First-principles data

Calculations on half-Heusler LiAlGe with r2SCAN meta-GGA yield a largest longitudinal component of the piezoelectric stress tensor in any direction of 0.60 C m⁻², a maximum longitudinal piezoelectric strain coefficient of 4.7 pC/N, a max. piezo charge constant d (shear mode) of 8.2 pC/N, an absolute value of the hydrostatic piezoelectric modulus d_h of 0.0 pC/N, a maximum longitudinal piezoelectric voltage coefficient of 30.8 mV m/N and a max. coupling kt² of 1.6 %.

With r2SCAN meta-GGA, we obtain for NdVO4 in I41/amd, no. 141 an average phonon frequency of the Nd atoms of 142 cm-1, an average phonon frequency of the V atoms of 430 cm-1 and an average phonon frequency of the O atoms of 425 cm-1.

With r2SCAN meta-GGA, we obtain for Zn2SiO4 phase II (at 300 K) a cubic force at classical thermal amplitudes (% of harmonic) of 15, a percent 4-phonon contribution to τ⁻¹ of heat-carrying phonons of 6 and a coherence contribution to lattice thermal conductivity in percent of 2.

With HSE06 hybrid DFT, we obtain for Sr2AlVO5 in Ima2, no. 46 an ε_∞ of 3.63, an optical index n of 1.91, a birefringence Δn of 0.127, a reflectance in the transparent region below the gap of 0.097 and an electronic polarizability of 13.1 Å³ per formula unit.

Calculations on PtIn2 in Fm-3m with r2SCAN meta-GGA yield a SC transition temperature (mu star = 0.10) of 0.14 K and a SC transition temperature (mu star = 0.16) of 0.00 K.

Calculations on CaF2 in Fm-3m, no. 225 with r2SCAN meta-GGA yield a maximum polar LO phonon wavenumber of 476 cm-1. Experiment gives it a zone-centre LO phonon of 482 cm⁻¹ (cubic, 298 K).

Calculations on β-TiBr3 in P63/mcm, no. 193 with r²SCAN+U+rVV10 yield a specific heat c_v at 298 K of 0.331 J/g·K.

Calculations on holes in Zn4P6ON12 in I-43m with HSE06 + spin-orbit coupling yield a Seebeck coefficient α for a doping density of 1e+18/cm³ at 600 K of 797 μV/K, a Seebeck coefficient α for a doping density of 1e+19/cm³ at 600 K of 599 μV/K, a Seebeck coefficient α for a doping density of 1e+20/cm³ at 600 K of 401 μV/K and a Seebeck coefficient α for a doping density of 1e+21/cm³ at 600 K of 203 μV/K.

With HSE06 + spin-orbit coupling, we obtain for hole-type charge carriers in RbSc3F10 in Pmma, no. 51 a maximum PF/τ at 300 K of 16 ×10¹⁰ W/(m K² s), a maximum PF/τ at 600 K of 18 ×10¹⁰ W/(m K² s) and a maximum PF/τ at 900 K of 17 ×10¹⁰ W/(m K² s).

With HSE06 + spin-orbit coupling, we obtain for free carriers (electrons) in β-AgBiSe2 a (PF/τ)_max (300 K, abs(S) ≥ 100 μV/K) of 4.7 ×10¹⁰ W/(m K² s), a (PF/τ)_max (600 K, abs(S) ≥ 100 μV/K) of 14 ×10¹⁰ W/(m K² s) and a (PF/τ)_max (900 K, abs(S) ≥ 100 μV/K) of 38 ×10¹⁰ W/(m K² s).

Calculations on Ti2GeSi in Amm2, no. 38 with r2SCAN meta-GGA yield a maximum phonon energy of 51 meV.

Calculations on Mg2Si2AsP3 in C2 with r2SCAN meta-GGA (remark: signs depend on the cell's orientation) yield a linear electro-optic coefficient r32 of 2.05 pm/V, a linear electro-optic coefficient r43 of 1.99 pm/V, a linear electro-optic coefficient r61 of -1.94 pm/V, a linear electro-optic coefficient r12 of -1.86 pm/V, a linear electro-optic coefficient r41 of 1.48 pm/V and a linear electro-optic coefficient r52 of 1.45 pm/V.